Simulation summary

HSE06 gives an O vacancy with added H and F near the interface of amorphous HfO2 on amorphous InGa3Zn2O8 (0.7 Å into the amorphous InGa3Zn2O8 from interface 1) (remark: one site in one model; the passivant doesn't stay bonded at the defect) a net spin moment (charge state +1) of 1 μB and a largest Hirshfeld spin of one atom, on Ga (charge state +1) of 0.31 μB.

HSE06 gives N-decorated O vacancy near the interface of amorphous SiO₂ on amorphous InGaZnO₄ (3.3 angstroms inside the InGaZnO₄ (amorphous) from interface 1) (remark: one site in one model; its depth differs with its charge) a net spin moment (charge state +1) of 0.00 μB, a length of the N atom's shortest bond, to O (charge state +1) of 1.471 Å and an intrinsic atomic orbital (IAO) charge of the N atom (charge state +1) of -0.86 e.

HSE06 predicts that the SiO₂/4H-SiC(11-20) interface with one nearby C atom replaced by Si (distance to interface 2: 3.7 Å, within 4H-SiC, site coordination: 4 Si) (remark: one site in one model) has a net spin moment (charge state +1) of 1 μB, a length of the Si atom's shortest bond, to C (charge state +1) of 1.989 Å, an intrinsic atomic orbital (IAO) charge of the Si atom (charge state +1) of 0.65 e and a largest Hirshfeld spin of one atom, on Si (charge state +1) of 0.18 μB.

HSE06 predicts that Sb on S's site in free-standing monolayer 1T-SnS2 (remark: such sites, shapes and spins missed their lab check) has a net spin moment (charge 0) of 1 μB, a distance from the Sb atom to its nearest neighbour, Sn (charge 0) of 2.84 Å, a Bader charge of the Sb atom (charge 0) of -0.01 e, a net spin moment (charge -1) of 0.0 μB, a distance from the Sb atom to its nearest neighbour, Sn (charge -1) of 2.82 Å and a Bader charge of the Sb atom (charge -1) of -0.09 e.

HSE06 gives a free-standing 2H-WSe₂ monolayer containing P_Se next to V_Se in the opposite Se sublayer (remark: such sites, shapes and spins missed their lab check) a net spin moment (charge +1) of 0.0 μB, a distance from the P atom to its nearest neighbour, W (charge +1) of 2.28 Å, a Bader charge of the P atom (charge +1) of -0.72 e, a net spin moment (charge 0) of 1 μB, a distance from the P atom to its nearest neighbour, W (charge 0) of 2.34 Å and a Bader charge of the P atom (charge 0) of -0.66 e.

r2SCAN+rVV10 predicts that the system of one Ar atom and a single unsupported 1H-WS₂ sheet without defects (at the top of the permeation barrier) has a net spin moment of 0.00 μB.

HSE06 gives V_O–2H complex near the interface of a-Al₂O₃ on a-InGa₃Zn₂O₈ (1.2 angstroms inside the Al₂O₃ (amorphous) from interface 1) (remark: one site in one model) a net spin moment (charge state +1) of 1 μB and a largest Hirshfeld spin of one atom, on Zn (charge state +1) of 0.39 μB.

HSE06 predicts that V_O–2H complex near the interface of a-HfO₂ on a-InGaZn₄O₇ (1.8 angstroms inside the HfO₂ (amorphous) from interface 1) (remark: one site in one model; the passivant doesn't stay bonded at the defect) has a net spin moment (charge state +4) of 0.00 μB.

HSE06 gives hydrogen interstitial close to the amorphous HfO₂/amorphous In₃GaZn₂O₈ interface (host a-In₃GaZn₂O₈, depth from interface 2: 3.6 Å, bonded neighbors: 1 O at q = +1, 1 Ga and 1 In at q = -1) (remark: one site in one model) a net spin moment (charge state +1) of 0.00 μB, a length of the H atom's shortest bond, to O (charge state +1) of 0.969 Å and an intrinsic atomic orbital (IAO) charge of the H atom (charge state +1) of 0.38 e.

HSE06 predicts that substitutional defect (NH)_Se in an unsupported 2H-MoSe₂ monolayer (remark: such sites, shapes and spins missed their lab check) has a net spin moment (charge 0) of 0.0 μB.

HSE06 gives a Si dangling bond (backed by three Si, a model of the Pb1 centre) with N in place of the Si near the interface of interface between Si₄O₅N₂ and Si(001) (1.1 angstroms inside the silicon from interface 2) (remark: one site in one model) a net spin moment (charge state +1) of 1 μB, a length of the N atom's shortest bond, to Si (charge state +1) of 1.7 Å, an intrinsic atomic orbital (IAO) charge of the N atom (charge state +1) of -0.87 e and a largest Hirshfeld spin of one atom, on N (charge state +1) of 0.42 μB.

HSE06 predicts that interstitial vanadium inside the layer in free-standing monolayer 2H-WS2 (remark: the same atoms are lower as another defect; such sites, shapes and spins missed their lab check) has a net spin moment (charge +1) of 2 μB, a distance from the V atom to its nearest neighbour, S (charge +1) of 2.20 Å, a Bader charge of the V atom (charge +1) of 1.26 e, a net spin moment (charge 0) of 1 μB, a distance from the V atom to its nearest neighbour, W (charge 0) of 2.18 Å and a Bader charge of the V atom (charge 0) of 1.21 e.

RPBE-D3(0) on r2SCAN+rVV10 geometries predicts that one NO molecule on free-standing monolayer h-BN with a six-atom hole (one ring) whose 6 rim atoms each carry one H (at the transition state for passing through) (remark: the molecule can also react with the sheet) has a net spin moment of 1 μB.

HSE06 predicts that an O vacancy near the interface of amorphous Hf0.5Zr0.5O2 on amorphous SiO2 (2.7 Å into the amorphous Hf0.5Zr0.5O2 from interface 1, at a site bonded to 2 Hf + 1 Zr) (remark: one site in one model) has a net spin moment (charge state +1) of 1 μB, a shortest distance across the vacancy, Zr-Hf (charge state +1) of 3.15 Å and a largest Hirshfeld spin of one atom, on Hf (charge state +1) of 0.26 μB.

HSE06 predicts that interstitial H near the interface of HfO2/SiO2 on Si0.75Ge0.25(001) strained to Si (0.6 Å into the amorphous SiO2 from interface 4, the lower (001) face of Si0.75Ge0.25 against SiO2, bonded to 2 Si at charge +1, bonded to 1 Si at charge -1) (remark: one site in one model; its depth differs with its charge) has a net spin moment (charge state -1) of 0.00 μB, a length of the H atom's shortest bond, to Si (charge state -1) of 1.562 Å and an intrinsic atomic orbital (IAO) charge of the H atom (charge state -1) of -0.23 e.

HSE06 predicts that hydrogen interstitial close to the amorphous HfO₂/amorphous SiO₂ interface (amorphous HfO₂ layer, 3.8 Å away from interface 1, bonded to 1 oxygen when the charge is +1 and to 3 hafnium when it is -1) (remark: one site in one model) has a net spin moment (charge state +1) of 0.00 μB, a length of the H atom's shortest bond, to O (charge state +1) of 0.971 Å and an intrinsic atomic orbital (IAO) charge of the H atom (charge state +1) of 0.40 e.